Simulation summary

## AlB4N3P2 (R3m, No. 160)
PET-MAD-S 1.6 (machine-learned potential) results
formation energy: -0.6 eV atom⁻¹

## BaSrCo4C4 (I422)
HSE06 results
formation energy: 0.4 eV atom⁻¹

## Ca2MnO4 (dicalcium manganate) (I4/mmm, No. 139)
PBEsol results
remark: not the ground state
formation energy: -2.6 eV atom⁻¹

## Hf8Ru3Au (P4/mmm)
PET-OMat-S (machine-learned potential) results
formation energy: -0.5 eV atom⁻¹

## Sn4Si2TeSe (P-6m2, No. 187)
HSE06 results
formation energy: 0.1 eV atom⁻¹

## CdSn2S3 (Cmcm, No. 63)
LDA results
remark: doubtful: it includes the strain energy of another functional's geometry
formation energy: -0.7 eV atom⁻¹

## TlSnBi (R3m, No. 160)
PET-OMat-S (machine-learned potential) results
formation energy: 0.0 eV atom⁻¹

## BaSrZnLaTe4 (P2/m)
r2SCAN results
formation energy: -1.5 eV atom⁻¹

## TiMoS3Se (R3m)
BEEF-vdW results
formation energy: -1.0 eV atom⁻¹

## BaMg2Hg3O6 (C2/m, No. 12)
r2SCAN results
formation energy: -1.7 eV atom⁻¹

## Pb4SO7 (R3, No. 146)
PBEsol results
formation energy: -0.7 eV atom⁻¹
experimental value: Pb4SO7 (phase not stated): formation enthalpy = -388.8 kcal/mol (298 K)

## La2MnPd3P4 (P-4m2, No. 115)
r2SCAN results
remark: not the ground state
formation energy: -1.1 eV atom⁻¹